Simulation summary

According to PBE, Hf2Ag [I4/mmm, tetragonal] (at 6 GPa) has a DOS within ~0.2 eV of EF of 0.405 states/eV per atom and an average Fermi velocity of 4.890 10⁵ m/s. According to LDA, hafnium trichloride (HfCl3) [P63/mcm, hexagonal] (at 0.5 GPa) (remark: doubtful) has a DOS within ~0.2 eV of EF of 0.370 states/eV per atom.